Compound & Space group & Method & Remark & Total magnetic moment per atom [μB per atom] \\
\hline
LiMnF3 & R-3 & PBE & not the ground state & 1.00 \\